Computed values

When ordered CoNiSi₀.₅Ge₀.₅ in P6̄m2, No. 187 is calculated with PBE, the a-axis length is 3.962 Å, the c lattice constant is 4.992 Å, the calculated density is 8.221 g/cm³, the average nearest-neighbour interatomic distance is 2.343 Å, the minimum distance from Co to its nearest neighbors is 2.287 Å and the longest Co bond length in the first coordination shell is 2.616 Å.

We ran PBEsol on Ga2BP3 in Imm2 (-3% biaxial strain in the (001) plane) and found that its a-axis length is 3.481 Å, its lattice constant b is 10.53 Å, its c lattice constant is 5.312 Å, its calculated density is 4.150 g/cm³, its average nearest-neighbour interatomic distance is 2.080 Å and its minimum distance from Ga to its nearest neighbors is 2.296 Å.

We ran PBEsol on Ni5AuZn6 in Pmmm (+3% biaxial strain in the (100) plane) and found that its a-axis length is 3.227 Å, its lattice constant b is 5.516 Å, its c lattice constant is 8.277 Å, its calculated density is 9.949 g/cm³, its average nearest-neighbour interatomic distance is 2.501 Å and its minimum distance from Zn to its nearest neighbors is 2.469 Å.

When ordered W₀.₅Mo₀.₅N in Cc, No. 9 ((001) in-plane biaxial strain of -2%) is calculated with r2SCAN, the a-axis length is 5.625 Å, the lattice constant b is 9.839 Å, the c lattice constant is 5.740 Å, the calculated density is 12.87 g/cm³, the average nearest-neighbour interatomic distance is 2.147 Å and the minimum distance from N to its nearest neighbors is 2.135 Å.